Calculated properties

Q: What does DFT-PBEsol give for the (0001) facet of A7 Sb (14.7 Å thin film) (remark: doubtful: the k-mesh, or the interpolation on it, may be too coarse)?
A: The near-Fermi-level density of states (DOS, window half-width ≈ 0.2 eV) is 0.129 states/eV per atom.

Q: What does AM05 give for a (10-10) film of PdCrSb2 (about 7 Å thick, with P for the outermost Sb)?
A: The work function Φ is 4.78 eV.

Q: What does DFT-r2SCAN give for the neutral Ge vacancy in rhombohedral Ca2Pd3Ge in R-3m (24-atom host supercell)?
A: The near-Fermi-level density of states (DOS, window half-width ≈ 0.4 eV) is 0.361 states/eV per atom.

Task: estimate the DFT-PBEsol result for CsRbTl2Cl6 in F-43m.
Answer: average ε∞ 5.399, polarization-averaged long-wavelength refractive index 2.324 and birefringence Δn (ne − no) 0.000

Q: What does DFT-r2SCAN give for hexagonal YRu3B2 in P6/mmm?
A: The near-Fermi-level density of states (DOS, window half-width ≈ 0.4 eV) is 0.646 states/eV per atom.

Task: estimate the DFT-PBE result for the (11-20) facet of rhombohedral Al2CO in R3m (9.7 Å thin film).
Answer: ionization potential 4.86 eV

Q: What does DFT-PBEsol give for orthorhombic ordered In0.25Ga0.25Al0.5P0.25As0.75 in Amm2?
A: The D_calc is 4.378 g/cm^3, the average nearest-neighbor distance is 2.456 angstrom, the lattice parameter along the a axis is 4.048 angstrom, the unit cell dimension b is 8.111 angstrom, the lattice parameter c is 11.42 angstrom and the average nearest-neighbor distance around Ga (CN = 4) is 2.462 angstrom.

Q: What does DFT-r2SCAN give for monoclinic TiWAl6 in C2/m?
A: The near-Fermi-level density of states (DOS, window half-width ≈ 0.4 eV) is 0.244 states/eV per atom.

Q: What does DFT-PBEsol give for the (110) facet of tetragonal WNi in P4/mmm (11.3 Å thin film)?
A: The average nearest-neighbor distance is 2.553 angstrom, the slab thickness between the outermost nuclei is 9.245 angstrom and the shortest nearest-neighbor distance is 2.480 angstrom.

Q: What does DFT-PBE give for the (10-10) facet of hcp Ni in P63/mmc (17.2 Å thin film)?
A: The work function Φ is 4.92 eV.
Measurements on Ni (Fm-3m) find a work function of 5.01 eV (outgassed surface, photoelectric threshold).

Q: What does DFT-PBE give for rhombohedral B2AsSb in R3m?
A: The calculated electronic band gap is 0.69 eV.

Q: What does DFT-PBEsol give for the (11-20) facet of CuPt-ordered Ga0.5Al0.5As (8.0 Å thin film)?
A: The E_surf is 0.74 J/m².